First-principles data

r²SCAN gives Ca3Pt4Al7 (I4/mmm) a shear modulus of 23 GPa and a Young's modulus of 62 GPa.